| crystal | case | functional | remark | energy to remove a neutral H atom to infinity without relaxation [eV] |
|---|---|---|---|---|
| Si(100)-(2×1), with one H on each dimer atom | recoil ejection of H from the surface, kick along the outward normal to the H atom, which has 1 H-Si bond to the surface and is outermost, 1.18 nm² cell at 0 K | DFT-r2SCAN | this method missed its lab check on differences between elements' cohesive energies | 3.51 |